r²SCAN run on orthorhombic ZrPbO₃, interstitial Ne finished: relaxation volume Ω_rel of an interstitial neon atom = 23.8 Å^3, Δμ_tot of the cell upon incorporation of a single Ne atom = 0.00 μB
r²SCAN+rVV10 run on Pb4Bi2Te7 [R-3m] finished: crystal density = 7.92 g cm⁻³, formation energy ΔEcp relative to the most competing phases = 6 meV atom⁻¹, cohesive energy = 3.09 eV per atom
r²SCAN run on AlCoFe₁₄ [R3m, rhombohedral], elements: metals finished: formation energy E_f of the most favorable swap defect between two different elements = -0.29 eV
r²SCAN run on Pd₄Ca₃Si₄N₃ [I4/mmm, tetragonal] finished: rigidity modulus = 50 GPa, E-modulus = 132 GPa
r²SCAN run on Sn₇Ti₃O₂₀ [Cmmm, orthorhombic] finished: crystal density = 6.18 g cm⁻³, formation energy ΔEcp relative to the most competing phases = 30 meV atom⁻¹, cohesive energy = 5.37 eV per atom
r²SCAN run on Mn₃WB₄ [Pm, monoclinic] finished: largest atomic magnetic moment = 2.54 μB, Js = 1.15 T, absolute spin polarisation at the Fermi level = 9 %, energy of the lowest non-ferromagnetic order relative to the ferromagnetic state = 75 meV per magnetic atom
r²SCANh run on CrCd₄Ag₇Si₄S₁₆ [P1, triclinic] finished: net magnetization = 0.16 μ_B/atom
HSE run on Re₂Pr₃O₉ [P1̄, triclinic] (remark: 4f levels left out) finished: computed Eg^dir = 1.25 eV, computed band gap in the presence of spin-orbit coupling = 1.15 eV
r²SCAN+U run on AgVS₂O₈ [C2/m, monoclinic] (remark: the magnetic order is undecided) finished: net magnetization = 0.17 μ_B/atom
r²SCAN run on BiAgCl₄ [P2/c, monoclinic] finished: V/N = 27.6 Å^3/atom
optB86b-vdW run on tellurobismuthite (Bi₂Te₃) finished: crystal density = 7.66 g cm⁻³, formation energy ΔEcp relative to the most competing phases = -55 meV atom⁻¹; vs experiment: density 7.815 g/cm³ (tellurobismuthite)
r²SCAN+rVV10 run on MgZn4Te5 [P3m1], (11-20) surface finished: ionization potential (IP) = 5.58 eV
r²SCAN+rVV10 run on MgOHF [Pnma, orthorhombic] finished: B0 = 80 GPa
r²SCAN run on Ti₆CSe₂ [C2/m, monoclinic] finished: elongation ratio of the Wulff shape = 1.17, flatness of the equilibrium crystal habit = 1.398, Wulff area fraction of the main facet family = 30 %, weighted surface energy of the Wulff shape = 1.53 J/m², 5 nm particle formation energy = -0.677 eV per atom, sphericity of the equilibrium crystal shape = 0.90
r²SCAN+U run on Mn₂Ge₃O₈ [P4₃32, cubic] finished: rigidity modulus = 49 GPa, E-modulus = 132 GPa
r²SCAN run on ScC [Pnma] finished: crystal density = 3.81 g cm⁻³, formation energy ΔEcp relative to the most competing phases = 8 meV atom⁻¹, cohesive energy = 6.41 eV per atom, DOS(EF) = 0.27 per eV per atom; vs experiment: ScC (hexagonal): density 3.577 g/cm³ (X-ray)
RPBE run on ZrY₂N₃ [I4/mmm, tetragonal], (001) surface finished: DFT-RPBE adsorption energy Ead of molecularly adsorbed NH₃ = -0.47 eV
r²SCAN run on MgAg₂GeS₄ [I4̄, tetragonal] finished: rigidity modulus = 16 GPa, E-modulus = 45 GPa
r²SCAN+rVV10 run on BaSrZrNbO6 [F-43m] finished: V/N = 13.9 Å^3/atom
r²SCAN+U run on WLi₂F₆ [P4₂/mnm, tetragonal] (remark: the magnetic order is undecided) finished: largest atomic magnetic moment = 0.93 μB, Js = 0.23 T, energy of the lowest non-ferromagnetic order relative to the ferromagnetic state = 0.0 meV per magnetic atom
r²SCAN+rVV10 run on In₁₆BAs₁₅ [I4̄3m, cubic] finished: V/N = 27.4 Å^3/atom
r²SCAN run on Al₂InPd₅ [Cmmm, orthorhombic], (131) surface finished: surface energy per unit area = 1.45 J/m²
r²SCAN run on MgTi4Co5 [P4/mmm], (105) surface finished: electron work function = 4.26 eV
r²SCAN+rVV10 run on Hg₂TeS [Cm, monoclinic], (311̄) surface finished: surface energy per unit area = 0.31 J/m²
r²SCAN run on Sc₇La₈SbO₂₄ [P1̄, triclinic], (023̄) surface finished: surface energy per unit area = 1.02 J/m²
r²SCAN run on Au₁₅Ag₄₀Mo [P1, triclinic] finished: B0 = 114 GPa
r²SCAN+rVV10 run on BiCeSrBaO₆ [P1̄, triclinic] finished: B0 = 121 GPa
r²SCAN run on TiZrC [Imma, orthorhombic] finished: rigidity modulus = 76 GPa, E-modulus = 192 GPa
the study of a defect in DD-RSH-CAM (with r²SCAN's lattice and size correction) run on ZnCdHg₂S₄ [I4̄2m, tetragonal], interstitial Cu finished: DD-RSH-CAM energy separation between the deepest defect level and the nearer of the VBM and CBM = 0.54 eV
r²SCAN run on MoW₆ [R3̄, rhombohedral] finished: rigidity modulus = 157 GPa, E-modulus = 403 GPa
r²SCAN+rVV10 run on In₅Mg₃ [I4/mmm, tetragonal] finished: V/N = 23.2 Å^3/atom
r²SCAN run on Zn₄Ti [I4/m, tetragonal], NSP calculation finished: crystal density = 7.01 g cm⁻³, cohesive energy = 2.15 eV per atom, DOS(EF) = 0.712 per eV per atom